Calculated properties

Calculations on ScPdCuSn [F-43m] with BLYP (remark: without LO-TO splitting) yield a highest Γ-point phonon frequency of 178 cm-1. Calculations on the hafnium ruthenium silicide HfRu2Si2 [I4/mmm] with MS0 yield a ΔEf of -0.66 eV atom⁻¹. With HISS+SOC, we obtain for MgMo2Si2 [P4/mbm] a DOS within ~0.2 eV of EF of 0.045 states/eV per atom. Calculations on RuFe2LaSr2O9 [P-3m1] with r²SCAN+SOC yield a total magnetic moment per atom of 0.75 Bohr magnetons per atom. Calculations on the francium rubidium sulfide FrRbS4 [C2/m] with HSE12s yield a calculated energy band gap of 0.00 eV. With MACE-MPA-0 (machine-learned potential), we obtain for ordered Ga0.8Al0.2P0.6As0.4 [Imm2] (remark: without LO-TO splitting) a highest Γ-point phonon frequency of 409 cm-1. Calculations on Y2TeSeF2 [C2/m] ((010) plane strained biaxially by -0.5%) with r²SCAN yield an atomic volume of 22.7 Å^3/atom. With PET-OMat-S (machine-learned potential), we obtain for the niobium tungsten molybdenum carbide NbW3MoC5 [P3m1] a Voigt–Reuss–Hill shear modulus of 227.3 GPa, a modulus of elasticity (Hill average) of 559.3 GPa, an elastic stiffness c11 of 625.0 GPa, an elastic stiffness c12 of 193.8 GPa, an elastic stiffness c13 of 163.3 GPa and an elastic stiffness c33 of 840.8 GPa. Calculations on Fr2AgBiBr5Cl [I4mm] with PBE0-1/3 yield a calculated energy band gap of 3.49 eV. Calculations on the magnesium mercury zinc sulfide MgHgZnS3 [Imm2] with PET-OMAD-S (machine-learned potential) yield a Voigt–Reuss–Hill shear modulus of 19.75 GPa, a modulus of elasticity (Hill average) of 53.64 GPa, a Hill-averaged Poisson ratio of 0.358, a longitudinal wave speed cL in a polycrystal of 4.306 km/s, an isotropic aggregate VS of 2.025 km/s and an elastic Debye temperature θD of 241.4 K. Calculations on Al2B4N3P3 [C222] with MN12-SX yield a calculated energy band gap of 1.15 eV. Calculations on LiCa2O2Br [R-3m] with SevenNet-0 (machine-learned potential) yield a bulk modulus B of 60 GPa.